First-principles data

Calculations on diffusion of the Fe_In-V_In complex in zinc blende InP in No. 216 (path: the lowest for long-range travel, charge -3) with PBEsol (remark: a rival form or path lies close; the same calculation in r2SCAN missed its lab check) yield a migration volume (positive if pressure raises the barrier) of 2.4 Å^3, a dE_m/dε for in-plane biaxial strain, (001) plane (ε > 0 in tension, min. over orientations) of -52 meV/%, a dE_m/dε for in-plane biaxial strain, (001) plane (ε > 0 in tension, max. over orientations) of 51 meV/%, a lowest (signed) strain coefficient of the migration energy among orientations, under uniaxial tension along [110] of -35 meV/% and a (∂Em/∂ε)_max over orientations, uniaxial stress along [110], tension positive of 29 meV/%.